Relaxed structures from a DFT study of interstitial H in amorphous SnO2

They can include metastable forms and reference structures, such as a clean host or a free molecule. Learned potentials proposed many of the starting structures, and made any amorphous part.

A periodic cell (HO104Sn52, charge +1), relaxed in r2SCAN:
157
Lattice="12.5653 0 0 0 12.5653 0 0 0 12.5653" pbc="T T T"
O 12.512 0.981 0.032
O 10.638 10.438 0.004
Sn 4.477 8.216 0.051
Sn 4.544 12.126 0.138
O 4.482 6.211 0.203
O 6.373 8.861 0.208
O 7.275 5.617 0.267
Sn 0.938 7.135 0.384
Sn 8.144 2.21 0.497
Sn 1.942 1.478 0.558
O 3.748 10.165 0.595
O 1.759 3.509 0.75
Sn 12.515 10.163 0.69
O 9.68 0.725 0.983
Sn 10.287 4.657 1.002
O 8.148 10.849 1.027
O 3.865 1.443 1.243
O 12.073 5.753 1.228
Sn 7.876 8.78 1.61
O 11.567 3.264 1.722
O 2.052 5.975 1.686
O 1.175 8.872 1.664
Sn 11.469 1.23 1.788
O 8.568 3.742 1.783
O 7 1.24 1.914
O 5.493 4.678 2.011
O 5.237 11.977 2.044
O 4.143 7.996 2.11
Sn 0.673 4.462 2.177
O 0.946 1.241 2.321
Sn 3.995 5.981 2.308
O 9.597 6.074 2.315
O 11.873 11.355 2.267
Sn 7.453 5.367 2.365
O 9.8 8.982 2.527
Sn 2.969 9.598 2.521
O 2.227 11.406 2.502
Sn 7.255 11.87 2.498
O 7.057 7.287 2.662
Sn 4.967 1.323 2.912
O 6.917 9.95 3.161
O 9.01 11.924 3.544
Sn 10.5 7.328 3.612
Sn 10.548 10.617 3.576
O 11.213 1.214 3.727
O 1.314 3.558 3.742
Sn 1.594 0.149 3.818
O 12.413 6.826 3.793
O 5.443 2.804 4.111
O 3.016 5.749 4.069
O 2.196 8.704 4.215
O 6.344 0.207 4.3
O 3.392 0.889 4.28
O 8.075 4.981 4.283
O 8.412 2.271 4.376
O 4.267 10.13 4.356
O 11.165 4.096 4.567
O 10.989 9.114 4.835
Sn 9.658 0.783 4.899
O 5.647 5.623 4.897
O 8.938 7.514 4.932
Sn 1.469 7.004 5.029
Sn 6.178 9.667 5.015
H 5.938 12.234 5.033
O 1.084 11.202 5.121
O 10.867 11.745 5.35
Sn 0.315 3.467 5.417
Sn 9.39 3.862 5.378
Sn 6.697 2.052 5.505
O 0.972 1.185 5.62
Sn 4.019 4.959 5.746
Sn 7.39 6.277 5.696
Sn 2.681 10.061 5.714
O 8.062 10.16 5.738
O 2.739 3.37 6.014
O 0.653 5.462 6.062
O 6.22 8.01 6.118
Sn 3.301 1.453 6.323
Sn 9.568 8.905 6.329
O 10.193 2.231 6.371
O 3.046 6.632 6.407
O 5.887 11.194 6.378
O 8.201 0.522 6.456
Sn 12.469 12.197 6.514
O 5.232 1.459 6.649
O 9.339 5.476 6.571
O 1.378 8.633 6.612
O 7.564 3.46 6.67
O 3.136 11.968 6.8
O 3.882 9.456 7.235
O 0.088 3.235 7.349
O 11.076 7.819 7.369
Sn 7.691 11.359 7.52
O 4.731 4.46 7.572
O 6.859 5.911 7.645
O 8.409 7.825 7.627
O 9.519 10.32 7.737
O 12.365 10.661 7.775
O 11.169 0.322 7.864
Sn 4.652 11.209 8.035
Sn 9.436 1.504 8.105
Sn 0.525 5.03 8.055
Sn 2.922 7.772 8.062
Sn 9.799 6.446 8.277
Sn 6.381 7.793 8.288
Sn 0.085 8.729 8.312
O 3.133 1.74 8.44
O 1.065 6.899 8.53
Sn 7.006 4.13 8.599
O 6.402 9.89 8.673
O 6.163 12.415 8.727
O 4.579 7.193 8.857
Sn 3.807 3.571 9.041
O 11.358 5.325 8.997
Sn 10.712 11.263 9.04
O 8.831 12.329 8.959
O 7.941 2.331 9.157
O 1.888 9.122 9.241
O 1.975 4.351 9.253
O 5.617 2.871 9.393
O 8.857 4.925 9.366
O 10.66 2.346 9.471
O 0.817 0.363 9.558
O 3.408 11.333 9.65
O 11.389 9.482 9.809
Sn 2.731 0.609 10.11
O 9.617 7.396 10.076
Sn 6.467 1.215 10.255
O 6.981 7.855 10.257
Sn 10.462 4.102 10.444
O 6.577 5.234 10.376
Sn 12.109 1.408 10.624
O 10.782 12.38 10.739
O 4.566 9.202 10.821
Sn 6.633 9.758 10.882
O 8.675 10.261 10.852
O 4.614 0.949 11.026
O 12.326 3.433 11.018
O 3.826 4.195 11.037
Sn 2.585 9.862 10.974
O 2.018 2.176 11.168
Sn 8.153 6.429 11.203
Sn 1.72 4.192 11.337
O 0.958 5.95 11.389
Sn 10.265 8.789 11.383
O 7.987 0.775 11.57
O 0.879 10.594 11.601
O 6.099 11.521 11.595
O 10.015 5.583 11.796
O 2.517 8.087 11.999
O 6.489 2.837 12.073
O 9.758 3.086 12.115
Sn 5.593 4.638 12.054
Sn 9.251 11.835 12.089
O 2.617 12.385 12.113
O 11.926 8.29 12.466
O 8.848 7.946 12.558

A periodic cell (HO104Sn52, charge +1), relaxed in HSE06:
157
Lattice="12.5653 0 0 0 12.5653 0 0 0 12.5653" pbc="T T T"
O 12.516 0.998 0.016
Sn 4.465 8.225 0.071
Sn 4.547 12.106 0.142
O 4.491 6.22 0.206
O 6.369 8.844 0.207
O 7.263 5.648 0.279
Sn 0.936 7.126 0.381
Sn 8.136 2.216 0.486
Sn 1.946 1.463 0.553
O 3.752 10.159 0.639
O 1.747 3.488 0.737
Sn 12.491 10.128 0.683
O 9.691 0.722 0.94
Sn 10.278 4.665 1.009
O 8.156 10.849 1.033
O 12.075 5.751 1.237
O 3.852 1.416 1.26
Sn 7.873 8.793 1.606
O 11.559 3.272 1.706
O 2.05 5.956 1.676
O 1.161 8.855 1.655
Sn 11.463 1.247 1.755
O 8.554 3.764 1.758
O 7.028 1.227 1.905
O 5.259 11.989 2.034
Sn 0.674 4.444 2.146
O 5.497 4.736 2.057
O 4.116 7.987 2.116
O 0.937 1.201 2.304
Sn 3.978 5.985 2.311
O 9.608 6.067 2.334
O 11.861 11.289 2.256
Sn 7.452 5.383 2.373
O 9.783 8.979 2.539
Sn 2.938 9.583 2.519
Sn 7.265 11.869 2.498
O 2.242 11.394 2.567
O 7.095 7.303 2.662
Sn 4.969 1.299 2.908
O 6.919 9.961 3.171
Sn 10.47 7.342 3.627
Sn 10.536 10.616 3.573
O 9.006 11.914 3.554
O 11.165 1.204 3.669
O 1.28 3.566 3.728
Sn 1.605 0.169 3.834
O 12.373 6.869 3.845
O 5.467 2.776 4.073
O 3.009 5.769 4.074
O 2.177 8.712 4.216
O 6.354 0.205 4.296
O 3.397 0.901 4.291
O 8.07 4.986 4.291
O 8.424 2.282 4.385
O 4.275 10.088 4.379
O 11.158 4.08 4.6
O 10.935 9.133 4.847
Sn 9.657 0.787 4.887
O 5.64 5.597 4.948
Sn 1.454 7.016 5.03
O 8.936 7.49 4.963
Sn 6.182 9.661 5.021
H 5.965 12.234 5.03
O 1.119 11.225 5.152
O 10.883 11.769 5.322
Sn 0.318 3.478 5.414
Sn 9.386 3.866 5.392
Sn 6.709 2.071 5.478
O 0.916 1.184 5.584
Sn 7.378 6.255 5.715
Sn 2.687 10.061 5.703
Sn 3.989 4.983 5.761
O 8.051 10.142 5.754
O 2.761 3.349 5.975
O 0.687 5.458 6.065
O 6.242 8.008 6.125
Sn 3.354 1.465 6.331
Sn 9.545 8.889 6.344
O 8.217 0.509 6.441
O 10.175 2.223 6.372
O 3.039 6.667 6.393
O 5.894 11.185 6.385
Sn 12.459 12.197 6.497
O 5.272 1.492 6.641
O 9.326 5.469 6.587
O 1.372 8.643 6.606
O 7.561 3.467 6.661
O 3.177 12.005 6.798
O 3.85 9.484 7.24
O 0.105 3.251 7.336
O 11.063 7.82 7.384
Sn 7.689 11.362 7.506
O 4.67 4.496 7.582
O 6.852 5.905 7.663
O 8.414 7.813 7.656
O 9.513 10.32 7.726
O 12.359 10.665 7.767
O 11.182 0.316 7.863
Sn 2.914 7.787 8.048
Sn 4.655 11.21 8.035
Sn 9.446 1.488 8.097
Sn 0.532 5.031 8.059
Sn 9.805 6.433 8.286
Sn 6.39 7.795 8.292
Sn 0.08 8.733 8.291
O 3.172 1.754 8.454
O 1.066 6.904 8.507
Sn 7.051 4.129 8.604
O 6.392 9.887 8.679
O 6.163 12.409 8.725
O 4.577 7.246 8.839
O 8.835 12.32 8.934
O 11.369 5.319 9.001
Sn 10.706 11.257 9.02
O 7.94 2.308 9.124
Sn 3.817 3.585 9.056
O 1.872 9.109 9.24
O 1.972 4.343 9.256
O 8.89 4.887 9.34
O 5.64 2.909 9.396
O 10.647 2.33 9.48
O 0.842 0.39 9.581
O 3.4 11.333 9.642
O 11.377 9.481 9.789
Sn 2.754 0.614 10.113
O 9.617 7.374 10.09
Sn 6.469 1.224 10.224
O 6.983 7.86 10.259
Sn 10.469 4.09 10.448
O 6.633 5.241 10.385
Sn 12.096 1.392 10.614
O 10.77 12.369 10.717
O 4.545 9.211 10.852
Sn 6.619 9.748 10.886
O 8.653 10.259 10.86
O 4.644 0.93 11.016
O 12.335 3.408 10.995
O 3.838 4.223 11.028
Sn 2.573 9.848 10.96
O 2.076 2.179 11.184
Sn 8.155 6.452 11.232
Sn 1.724 4.172 11.328
O 0.975 5.924 11.411
Sn 10.259 8.794 11.366
O 7.958 0.775 11.562
O 0.904 10.589 11.639
O 6.088 11.486 11.621
O 9.997 5.562 11.799
Sn 5.607 4.669 12.036
O 2.51 8.094 12.012
O 6.485 2.874 12.095
O 9.754 3.086 12.116
Sn 9.236 11.832 12.073
O 2.641 12.387 12.107
O 11.923 8.278 12.443
O 10.635 10.435 12.534
O 8.854 7.963 12.556

A periodic cell (HO104Sn52, charge -1), relaxed in r2SCAN:
157
Lattice="12.5653 0 0 0 12.5653 0 0 0 12.5653" pbc="T T T"
O 12.557 0.941 0.048
O 7.433 5.597 0.006
Sn 4.649 12.052 0.046
Sn 4.562 8.104 0.118
O 9.078 8.105 0.137
O 12.034 8.336 0.091
O 10.864 10.604 0.15
O 6.481 8.811 0.284
Sn 8.213 2.322 0.372
Sn 1.974 1.377 0.533
Sn 1.009 7.085 0.466
O 1.837 3.402 0.735
O 3.874 10.047 0.73
O 9.76 0.807 0.989
Sn 0.17 10.185 0.992
O 8.307 10.914 0.994
O 3.869 1.323 1.182
Sn 10.513 4.7 1.18
O 12.283 5.758 1.536
O 2.281 5.892 1.541
O 7.031 1.308 1.667
O 11.774 3.291 1.733
Sn 7.951 8.878 1.672
Sn 11.526 1.318 1.824
O 8.686 3.781 1.751
O 5.688 4.825 1.8
O 1.3 8.704 1.819
O 5.346 11.937 1.92
O 4.215 7.745 2.146
Sn 7.53 5.402 2.158
O 0.987 1.174 2.342
Sn 1.045 4.437 2.283
O 9.595 6.127 2.327
O 2.029 11.176 2.336
Sn 7.392 12.028 2.37
Sn 4.047 5.684 2.595
Sn 3.095 9.45 2.588
O 11.93 11.313 2.568
O 9.762 8.961 2.73
H 3.469 3.992 2.768
O 7.191 7.311 2.782
Sn 4.856 1.104 2.889
O 7.034 10.093 3.041
O 9.112 12.025 3.491
O 11.211 1.541 3.773
Sn 10.382 7.254 3.82
Sn 10.489 10.578 3.773
Sn 1.5 12.461 3.752
O 12.312 7.133 3.878
O 5.4 2.575 4.01
O 0.874 3.473 3.957
O 3.306 0.662 4.194
O 7.668 5.101 4.216
O 2.435 5.68 4.167
O 4.17 10.366 4.249
O 6.381 12.489 4.165
O 8.304 2.266 4.295
O 2.399 8.581 4.355
O 5.029 5.806 4.482
O 10.547 4.672 4.617
Sn 9.671 0.906 4.839
Sn 6.184 10.268 4.829
Sn 6.812 6.739 5.027
Sn 1.286 7.063 5.146
O 10.803 9.124 5.095
O 1.042 10.99 5.099
O 8.897 7.291 5.216
O 10.896 11.893 5.344
Sn 6.579 1.652 5.367
Sn 12.145 3.735 5.367
Sn 8.846 3.987 5.413
O 6.012 8.428 5.504
O 1.108 0.95 5.644
Sn 3.716 4.883 5.691
O 8.13 10.285 5.744
Sn 2.737 10.019 5.761
O 2.761 3.215 6.103
O 0.203 5.615 6.123
O 10.141 2.439 6.24
Sn 3.189 1.254 6.256
O 7.118 3.351 6.317
O 8.218 0.577 6.377
Sn 9.36 8.836 6.518
Sn 12.524 12.128 6.51
O 5.115 1.298 6.603
O 2.769 6.416 6.607
O 5.917 11.209 6.572
O 1.312 8.611 6.683
O 3.138 11.777 6.873
O 6.526 6.127 6.987
O 12.562 3.246 7.215
O 8.955 4.873 7.282
O 3.878 9.294 7.263
O 4.705 4.494 7.432
O 10.95 7.778 7.487
Sn 7.737 11.48 7.531
O 12.229 10.604 7.713
O 11.258 0.402 7.83
O 8.318 7.726 7.925
O 9.383 10.269 7.933
Sn 0.516 5.006 8.026
Sn 9.607 1.688 8.074
Sn 6.871 4.199 8.093
Sn 2.843 7.72 8.145
Sn 4.734 10.971 8.164
O 3.083 1.628 8.391
Sn 9.761 6.375 8.44
Sn 0.016 8.707 8.371
O 0.976 6.882 8.639
Sn 6.346 7.41 8.595
Sn 3.782 3.47 8.83
O 6.32 9.66 8.812
O 6.285 12.311 8.831
O 8.002 2.541 8.892
O 8.937 12.514 8.87
O 11.366 5.251 9.008
O 4.441 7.135 9.041
Sn 10.702 11.337 9.022
O 5.634 2.821 9.112
O 1.962 4.28 9.181
O 1.849 9.121 9.299
O 10.742 2.412 9.539
O 0.877 0.274 9.593
O 6.387 5.413 9.638
O 3.467 11.244 9.698
O 8.924 5.159 9.914
O 11.531 9.66 9.879
Sn 2.822 0.547 10.088
Sn 6.582 1.358 10.136
O 9.97 7.551 10.201
O 7.146 7.753 10.466
Sn 12.215 1.405 10.626
Sn 10.62 4.17 10.592
O 10.84 12.432 10.719
O 3.906 4.068 10.823
O 4.624 9.202 10.944
Sn 6.733 9.696 10.924
O 8.837 10.316 10.888
O 4.751 0.901 10.96
O 12.467 3.402 11.04
Sn 2.616 9.785 11.054
O 2.083 2.101 11.154
Sn 1.862 4.156 11.328
Sn 8.625 6.603 11.382
O 8.103 0.853 11.469
Sn 5.744 4.798 11.531
O 0.98 5.861 11.474
Sn 10.512 8.994 11.509
O 6.694 3.012 11.7
O 6.267 11.451 11.659
O 0.967 10.523 11.803
O 10.423 5.675 12.02
O 2.722 12.291 12.049
O 2.565 8.029 12.053
Sn 9.377 11.91 12.106
O 9.91 3.138 12.171
O 4.631 6.199 12.279

A periodic cell (HO104Sn52, charge -1), relaxed in HSE06:
157
Lattice="12.5653 0 0 0 12.5653 0 0 0 12.5653" pbc="T T T"
O 0.003 0.965 0.025
O 7.433 5.603 0.006
Sn 4.654 12.028 0.039
Sn 4.551 8.109 0.144
O 9.079 8.106 0.135
O 12.039 8.325 0.06
O 10.861 10.595 0.113
Sn 8.22 2.323 0.345
O 6.478 8.801 0.281
Sn 1.979 1.362 0.525
Sn 1.017 7.079 0.471
O 1.833 3.384 0.732
O 3.893 10.038 0.783
O 9.792 0.796 0.937
Sn 0.137 10.138 0.984
O 8.314 10.916 0.993
O 3.846 1.29 1.207
Sn 10.499 4.721 1.193
O 12.277 5.765 1.532
O 7.104 1.299 1.649
O 2.268 5.885 1.569
O 11.761 3.306 1.709
O 8.677 3.81 1.714
Sn 7.946 8.885 1.664
Sn 11.524 1.34 1.781
O 5.676 4.891 1.819
O 1.288 8.696 1.819
O 5.378 11.96 1.889
Sn 1.022 4.429 2.241
Sn 7.524 5.413 2.166
O 4.184 7.732 2.16
O 0.97 1.135 2.321
O 9.608 6.12 2.363
O 2.042 11.168 2.385
Sn 7.405 12.033 2.366
Sn 4.03 5.687 2.642
Sn 3.078 9.446 2.6
O 11.928 11.217 2.561
O 9.748 8.969 2.735
H 3.461 4.008 2.804
O 7.222 7.317 2.769
Sn 4.826 1.054 2.906
O 7.035 10.102 3.032
O 9.11 12.021 3.496
O 11.196 1.489 3.712
Sn 10.361 7.292 3.827
Sn 10.479 10.582 3.774
Sn 1.497 12.464 3.76
O 0.842 3.514 3.928
O 12.279 7.126 3.936
O 5.425 2.542 3.954
O 6.373 12.485 4.146
O 3.296 0.654 4.205
O 7.686 5.111 4.226
O 2.446 5.718 4.216
O 8.321 2.287 4.298
O 4.182 10.344 4.261
O 2.374 8.613 4.367
O 5.034 5.782 4.517
O 10.551 4.654 4.661
Sn 9.675 0.917 4.819
Sn 6.19 10.251 4.82
Sn 6.813 6.715 5.056
O 10.763 9.139 5.1
O 1.052 11.007 5.118
Sn 1.286 7.095 5.159
O 8.895 7.293 5.228
Sn 6.586 1.662 5.331
O 10.899 11.91 5.332
Sn 12.193 3.832 5.38
Sn 8.851 3.981 5.432
O 6.023 8.412 5.468
O 1.118 0.936 5.655
Sn 3.699 4.905 5.723
O 8.123 10.271 5.74
Sn 2.748 10.044 5.763
O 2.784 3.205 6.043
O 0.23 5.656 6.163
O 8.195 0.566 6.314
Sn 3.202 1.258 6.261
O 10.12 2.414 6.253
O 7.116 3.353 6.309
Sn 9.34 8.831 6.53
Sn 12.513 12.132 6.502
O 5.127 1.292 6.557
O 2.767 6.435 6.635
O 5.926 11.165 6.578
O 1.306 8.62 6.691
O 3.169 11.786 6.868
O 6.521 6.125 7.008
O 12.563 3.296 7.207
O 8.942 4.876 7.293
O 3.856 9.304 7.265
O 4.688 4.479 7.445
O 10.931 7.786 7.507
Sn 7.743 11.512 7.481
O 12.22 10.611 7.706
O 11.278 0.403 7.839
O 8.31 7.716 7.932
O 9.356 10.279 7.924
Sn 9.626 1.701 8.079
Sn 6.869 4.186 8.087
Sn 0.517 5.029 8.064
Sn 2.837 7.738 8.152
Sn 4.748 10.953 8.17
O 3.106 1.642 8.397
Sn 0.008 8.716 8.361
Sn 9.75 6.374 8.452
Sn 6.34 7.394 8.618
O 0.969 6.902 8.652
O 6.271 9.619 8.847
O 6.303 12.294 8.815
O 8.948 12.527 8.814
O 8.001 2.53 8.868
Sn 3.795 3.474 8.86
O 11.358 5.253 9.017
O 4.436 7.153 9.033
Sn 10.69 11.336 8.999
O 5.643 2.815 9.11
O 1.97 4.283 9.184
O 1.837 9.122 9.306
O 10.74 2.417 9.546
O 0.9 0.304 9.611
O 6.393 5.399 9.629
O 3.465 11.245 9.682
O 8.938 5.163 9.929
O 11.508 9.658 9.858
Sn 2.843 0.547 10.087
Sn 6.587 1.349 10.119
O 9.965 7.542 10.212
O 7.153 7.743 10.47
Sn 12.201 1.394 10.615
Sn 10.628 4.169 10.603
O 10.825 12.427 10.692
O 3.916 4.083 10.825
Sn 6.718 9.676 10.927
O 8.818 10.307 10.891
O 4.774 0.878 10.95
O 12.482 3.386 11.008
O 4.594 9.219 10.984
Sn 2.603 9.777 11.05
O 2.14 2.102 11.168
Sn 1.871 4.133 11.327
O 8.096 0.847 11.446
Sn 8.628 6.601 11.392
Sn 5.759 4.812 11.525
O 1.011 5.834 11.506
Sn 10.501 8.993 11.494
O 6.698 3.026 11.697
O 6.257 11.422 11.656
O 0.992 10.526 11.844
O 10.416 5.662 12.028
O 2.746 12.286 12.038
O 2.557 8.04 12.075
Sn 9.366 11.898 12.091
O 9.912 3.134 12.163
O 4.66 6.228 12.236

A periodic cell (HO104Sn52, charge -1), relaxed in r2SCAN:
157
Lattice="12.5653 0 0 0 12.5653 0 0 0 12.5653" pbc="T T T"
Sn 4.538 8.105 0.037
O 12.002 8.315 0.034
O 12.527 0.914 0.113
O 7.295 5.585 0.051
O 8.983 8.032 0.073
O 10.773 10.535 0.098
Sn 4.607 12.083 0.075
O 6.439 8.786 0.254
Sn 8.142 2.248 0.406
Sn 0.997 7.102 0.478
Sn 1.956 1.389 0.618
O 3.803 10.084 0.556
O 1.821 3.428 0.804
Sn 0.073 10.178 0.857
O 9.71 0.777 0.99
O 8.241 10.875 0.988
Sn 10.382 4.66 1.085
O 3.866 1.366 1.27
O 12.172 5.764 1.411
O 6.966 1.257 1.73
O 11.658 3.271 1.719
O 8.575 3.744 1.737
O 2.22 5.899 1.685
Sn 7.929 8.821 1.65
O 1.262 8.8 1.784
Sn 11.488 1.255 1.852
O 5.491 4.755 1.999
O 5.294 11.884 1.953
O 4.221 7.926 2.121
Sn 0.837 4.434 2.239
Sn 7.424 5.342 2.178
O 9.545 6.089 2.279
O 0.966 1.207 2.408
O 2.16 11.31 2.384
O 11.921 11.331 2.442
Sn 7.352 11.958 2.41
Sn 4.056 5.976 2.641
Sn 3.062 9.555 2.563
O 9.781 8.922 2.653
O 7.126 7.26 2.777
Sn 4.928 1.113 2.941
O 7.014 10.016 3.073
O 9.111 11.985 3.476
Sn 10.465 7.195 3.713
Sn 10.526 10.562 3.676
O 11.195 1.494 3.786
O 12.408 6.96 3.82
Sn 1.584 12.541 3.819
O 0.927 3.528 3.941
O 5.411 2.623 4.081
O 2.656 5.574 4.137
O 7.717 5.019 4.207
O 6.386 12.522 4.185
O 3.367 0.733 4.274
O 8.309 2.228 4.331
O 2.408 8.569 4.306
O 4.22 10.289 4.326
O 10.618 4.56 4.451
O 5.133 5.903 4.522
Sn 9.664 0.843 4.872
Sn 6.224 10.184 4.902
O 10.929 9.096 4.963
Sn 6.974 6.668 5.07
Sn 1.374 7.032 5.134
O 8.996 7.317 5.11
O 1.108 11.024 5.105
O 10.934 11.832 5.296
Sn 6.611 1.695 5.438
Sn 12.175 3.729 5.358
Sn 8.948 3.957 5.419
O 1.123 0.987 5.689
Sn 3.852 4.895 5.725
O 6.191 8.348 5.724
O 8.163 10.287 5.726
Sn 2.757 9.98 5.809
O 0.344 5.569 6.103
O 10.158 2.367 6.243
O 2.808 3.284 6.196
Sn 3.205 1.307 6.333
O 8.238 0.538 6.447
Sn 9.498 8.895 6.415
O 7.298 3.315 6.491
O 2.928 6.526 6.518
Sn 12.525 12.13 6.504
O 5.931 11.211 6.578
O 5.132 1.345 6.65
O 1.353 8.61 6.657
O 3.155 11.797 6.907
O 6.842 5.94 7.024
O 9.487 4.947 7.064
O 12.526 3.244 7.213
O 11.032 7.819 7.429
O 3.913 9.297 7.383
O 4.753 4.563 7.505
Sn 7.731 11.423 7.628
O 11.206 0.371 7.793
O 8.411 7.831 7.765
O 9.511 10.332 7.834
O 12.351 10.642 7.771
Sn 9.522 1.641 8.068
Sn 0.444 4.987 8.058
Sn 2.892 7.651 8.213
Sn 6.385 7.715 8.205
Sn 4.723 11.119 8.181
Sn 6.824 4.208 8.266
Sn 9.788 6.425 8.346
Sn 0.061 8.714 8.358
O 3.083 1.671 8.453
O 0.968 6.864 8.556
O 6.512 9.972 8.8
O 6.208 12.485 8.785
Sn 3.721 3.573 8.892
O 7.986 2.547 9.018
Sn 10.754 11.346 9.04
O 8.914 12.475 8.951
O 11.355 5.316 9.112
O 5.553 2.83 9.165
O 1.81 4.136 9.232
O 1.876 9.07 9.316
O 10.727 2.392 9.49
O 3.61 6.329 9.466
H 4.584 6.279 9.512
O 0.82 0.302 9.604
O 8.754 5.156 9.705
O 6.146 5.358 9.842
O 3.454 11.28 9.759
O 11.499 9.61 9.865
Sn 2.755 0.581 10.139
O 9.858 7.503 10.146
Sn 6.501 1.37 10.187
O 7.097 7.786 10.316
Sn 10.459 4.127 10.51
Sn 12.186 1.429 10.689
O 4.61 9.043 10.77
O 10.827 12.436 10.754
O 3.782 3.976 10.947
Sn 6.731 9.688 10.898
O 8.8 10.29 10.877
O 4.676 0.933 11.03
O 12.314 3.426 11.143
Sn 2.629 9.794 11.056
O 1.92 2.087 11.218
Sn 8.415 6.561 11.266
Sn 1.739 4.136 11.354
O 8.012 0.799 11.512
O 0.968 5.883 11.501
Sn 10.425 8.912 11.455
O 6.153 11.418 11.607
Sn 5.587 4.712 11.672
O 0.947 10.545 11.724
O 6.589 2.951 11.807
O 10.202 5.625 11.92
O 9.779 3.108 12.129
O 2.541 8.031 12.071
Sn 9.324 11.882 12.091
O 2.665 12.348 12.117
O 4.549 6.147 12.551

A periodic cell (HO104Sn52, charge -1), relaxed in HSE06:
157
Lattice="12.5653 0 0 0 12.5653 0 0 0 12.5653" pbc="T T T"
O 7.327 5.585 0.034
Sn 4.556 8.112 0.045
O 12.021 8.305 0.032
O 12.53 0.953 0.087
O 9.016 8.056 0.098
O 10.8 10.544 0.088
Sn 4.615 12.064 0.061
O 6.448 8.811 0.258
Sn 8.154 2.267 0.383
Sn 1.026 7.092 0.485
Sn 1.959 1.37 0.597
O 3.822 10.073 0.6
O 1.816 3.402 0.786
Sn 0.074 10.129 0.883
O 9.743 0.779 0.96
O 8.263 10.891 0.996
Sn 10.395 4.694 1.129
O 3.842 1.334 1.276
O 12.217 5.782 1.45
Sn 7.927 8.843 1.649
O 7.025 1.254 1.697
O 11.668 3.302 1.718
O 8.575 3.782 1.713
O 2.272 5.864 1.676
Sn 11.489 1.305 1.818
O 1.283 8.763 1.789
O 5.322 11.907 1.92
O 5.485 4.84 2.007
O 4.215 7.909 2.127
Sn 0.872 4.428 2.207
Sn 7.42 5.362 2.173
O 9.579 6.096 2.329
O 0.951 1.16 2.379
O 2.158 11.283 2.414
Sn 7.366 11.975 2.404
O 11.942 11.224 2.475
Sn 3.068 9.545 2.566
Sn 4.051 5.992 2.708
O 7.16 7.269 2.743
O 9.763 8.943 2.675
Sn 4.891 1.068 2.94
O 7.017 10.04 3.065
O 9.106 11.977 3.496
O 11.179 1.448 3.74
Sn 10.43 7.26 3.741
Sn 10.515 10.57 3.7
Sn 1.558 12.523 3.816
O 0.924 3.541 3.909
O 12.354 7.014 3.898
O 5.43 2.579 4.014
O 7.735 5.029 4.203
O 2.625 5.631 4.165
O 6.375 12.515 4.159
O 3.338 0.713 4.264
O 8.327 2.233 4.325
O 2.398 8.595 4.319
O 4.222 10.282 4.32
O 10.625 4.518 4.507
O 5.115 5.84 4.554
Sn 9.663 0.849 4.868
Sn 6.224 10.156 4.89
O 10.854 9.115 4.999
Sn 6.958 6.628 5.103
Sn 1.357 7.08 5.148
O 8.977 7.303 5.139
O 1.111 11.032 5.126
O 10.936 11.852 5.298
Sn 6.613 1.674 5.388
Sn 12.234 3.795 5.356
Sn 8.946 3.943 5.435
O 6.147 8.314 5.613
O 1.121 0.964 5.695
Sn 3.793 4.914 5.754
Sn 2.768 10.004 5.805
O 8.129 10.249 5.754
O 2.8 3.261 6.116
O 0.384 5.589 6.121
Sn 3.207 1.297 6.313
O 10.123 2.338 6.268
O 8.208 0.51 6.402
O 7.265 3.294 6.439
O 2.914 6.559 6.526
Sn 9.445 8.865 6.456
Sn 12.511 12.131 6.509
O 5.125 1.361 6.591
O 5.915 11.177 6.569
O 1.342 8.631 6.663
O 3.178 11.8 6.897
O 6.806 5.896 7.005
O 9.406 4.921 7.113
O 12.517 3.284 7.2
O 3.876 9.312 7.385
O 4.691 4.535 7.511
O 10.999 7.813 7.46
Sn 7.703 11.428 7.608
O 11.213 0.368 7.816
O 8.385 7.771 7.797
O 12.316 10.641 7.759
O 9.466 10.317 7.851
Sn 9.522 1.646 8.078
Sn 0.446 5.004 8.077
Sn 6.782 4.165 8.192
Sn 2.857 7.688 8.201
Sn 4.734 11.101 8.187
Sn 6.353 7.622 8.297
O 3.081 1.661 8.441
Sn 9.775 6.4 8.38
Sn 0.033 8.725 8.354
O 0.94 6.886 8.55
O 6.508 10.014 8.833
O 6.192 12.512 8.751
Sn 3.717 3.534 8.908
O 8.9 12.48 8.911
O 7.965 2.551 8.971
Sn 10.717 11.339 9.025
O 11.355 5.298 9.111
O 5.55 2.817 9.158
O 1.825 4.151 9.22
O 1.843 9.077 9.325
O 10.698 2.392 9.517
H 4.523 6.334 9.495
O 3.559 6.399 9.474
O 0.838 0.323 9.625
O 6.18 5.356 9.749
O 3.447 11.274 9.742
O 8.811 5.168 9.792
O 11.491 9.629 9.859
Sn 2.771 0.571 10.136
Sn 6.508 1.365 10.171
O 9.898 7.51 10.174
O 7.135 7.788 10.372
Sn 10.489 4.136 10.547
Sn 12.164 1.417 10.667
O 10.812 12.43 10.73
O 4.604 9.076 10.802
O 3.808 4.006 10.917
Sn 6.743 9.693 10.897
O 8.809 10.298 10.894
O 4.695 0.913 11.018
O 12.351 3.402 11.097
Sn 2.626 9.776 11.053
O 1.994 2.091 11.218
Sn 1.768 4.117 11.345
Sn 8.477 6.583 11.309
O 8.026 0.812 11.491
O 0.994 5.848 11.54
Sn 10.445 8.932 11.462
Sn 5.642 4.745 11.59
O 6.164 11.411 11.614
O 6.607 2.974 11.776
O 0.983 10.528 11.784
O 10.256 5.63 11.965
O 2.557 8.031 12.085
Sn 9.332 11.885 12.094
O 2.686 12.338 12.102
O 9.804 3.122 12.152
O 4.62 6.179 12.433
